BSb [P6$_3$/mmc] was studied in DFT (LDA), where its volume equals 22.2 Å³ per atom.